Calculated properties

[PBEsol on HSE06 geometries] monoclinic HfO2 in P21/c, No. 14, strontium–carbon complex (Sr_Hf–C_O), charge -1, spin 1/2, on the O site with 3 Hf at a mean 2.08 Å, about C1 symmetry, nucleus: Hf with 7 O at 2.05 to 2.21 Å, 3.04 Å from the atom with the most spin: net spin within the atom's Voronoi cell = 0.012 electrons
[ωB97M-V/SMD//B3LYP-D4] the transition state in the aqueous cleavage of the Ge-Si bond of GeH3-SiH3 (a cluster model of SiGe) by HF with H3O⁺, 3 further explicit waters, etchant at 1 mol/L, its parts already together, direct path with no adduct; at this point: Ge-F forms, Ge-Si breaks and 3 H transfers: Ge–Si(leaving group) Wiberg bond index = 0.31, IAO charge on the central Ge atom = 0.73 e, IAO atomic charge on the departing Si atom = 0.02 e, Wiberg bond order of the Ge–F bond being formed = 0.42